Calculated properties

Pd6HfGe4 (P-6m2) was studied in PBEsol, where its volume equals 15.6 Å³ per atom. Within SevenNet-l3i5 (machine-learned potential), Ag2In3Bi (Fmm2) is found to have a volume of 24.8 Å³ per atom. Within r2SCAN, Zr2ZnAl (I4/mmm) is found to have a volume of 18.8 Å³ per atom. Within LDA, Li2BaSiSTe3 (Cm) is found to have a volume of 27.2 Å³ per atom. Ti3W2Rh (P4/mmm) was studied in SG4, where its volume equals 15.2 Å³ per atom. NbNi8 (I4/mmm) was studied in r2SCAN (remark: doubtful), where its volume equals 11.2 Å³ per atom. Within r2SCAN, Ti3GaO (Cmcm) is found to have a volume of 13.4 Å³ per atom. Within PBEsol, Y2Sc4Sn3O2 (I4/mmm) is found to have a volume of 20.5 Å³ per atom. CaCdCu4O6 (Pmm2) was studied in r2SCAN, where its volume equals 12.0 Å³ per atom. ZrCoCu2 (Fmmm) was studied in HSE06, where its volume equals 13.5 Å³ per atom. Mo2GaB (P63/mmc) was studied in r2SCAN, where its volume equals 13.6 Å³ per atom. VTa2NbC4 (R-3m) was studied in PBEsol, where its volume equals 10.4 Å³ per atom. Within PET-OMat-S (machine-learned potential), CoPdNi2 (I-4m2) is found to have a volume of 12.0 Å³ per atom. Ti2CPb (C2/m) was studied in BEEF-vdW, where its volume equals 16.1 Å³ per atom. Within HSE06, Al4Co4Ni4CuAg3 (Immm) (remark: doubtful: it relaxed to a cell whose proportions differ from the given one's by over 8%) is found to have a volume of 13.2 Å³ per atom. Within PBEsol, Sc8AgGa2 (C2/m) is found to have a volume of 21.3 Å³ per atom. Mg3RuPd2Ge3 (P-62m) was studied in PBEsol, where its volume equals 15.9 Å³ per atom. AuAsTe (C2/m) was studied in PBEsol, where its volume equals 23.7 Å³ per atom. Bi2Se2S (C2/m) was studied in r2SCAN+D3(BJ), where its volume equals 28.0 Å³ per atom. Within MACE-MPA-0 (machine-learned potential), LiErNiSn (F-43m) is found to have a volume of 17.2 Å³ per atom. Within rVV10, TaMoSe4 (Pmma) is found to have a volume of 22.1 Å³ per atom. Pd8Sn (I4/mmm) was studied in PBEsol, where its volume equals 15.0 Å³ per atom. K2CdGeO4 (I-4) was studied in r2SCAN, where its volume equals 16.6 Å³ per atom. Within HSE06, Na2RaSnSe4 (I-42m) is found to have a volume of 31.1 Å³ per atom. sodium thioarsenate (Na3AsS4) (Pmn2_1) was studied in PBEsol, where its volume equals 26.9 Å³ per atom. Within SevenNet-0 (machine-learned potential), ordered Hf0.5Zr1.5CrMn3 (R3m) is found to have a volume of 14.6 Å³ per atom. KRbCdCl2Br2 (Cmcm) was studied in PET-OMAD-S+D3(BJ) (machine-learned potential), where its volume equals 30.3 Å³ per atom. La4Ir2Rh (C2/m) was studied in r2SCAN+D3(BJ), where its volume equals 28.0 Å³ per atom. Fe5O8 (C2/m) was studied in PBEsol, where its volume equals 9.4 Å³ per atom. Within PBEsol, Mg2NbPd3 (P4/mmm) is found to have a volume of 15.5 Å³ per atom. Within PBEsol, Au4C6Se5S (P1) is found to have a volume of 18.8 Å³ per atom. Y4Mg6Si3Ge (P1) was studied in PBEsol, where its volume equals 21.7 Å³ per atom.